DFT results

Calculations on MgCa2O3 in P-3m1, no. 164 with r²SCAN yield an average Bader charge of Ca of 1.51 e, an average Bader charge of Mg of 1.74 e and an average Bader charge of O of -1.59 e.